AlGaIr$_{2}$Zr$_{2}$ (P$\bar{6}$m2); HSE03; electronic DOS in a window of about ±0.2 eV centered on the Fermi energy: 0.470 states/eV per atom